DFT results

Task: estimate the DD-r2SCAN result for the complex formed by an O vacancy defect and Nb replacing Hf in monoclinic hafnium dioxide (most favourable atomic arrangement for each defect charge) (remark: the supercell may bias an open shell's anisotropy; not checked against measurements).
Answer: lowest principal value of the elastic dipole (positive if it expands the crystal) (charge 0) -5.4 eV, middle principal value of the elastic dipole (positive if it expands the crystal) (charge 0) -3.1 eV and highest principal value of the elastic dipole (positive if it expands the crystal) (charge 0) -2.0 eV